Simulation summary

| Formula | Functional | Remark | Ideal work of separation [J m⁻²] |
|---|---|---|---|
| Fm-3m Ni(100) on Pnma CaMnO3(010) | r2SCAN+rVV10 | this method failed a lab check: work of separation | 3.25 |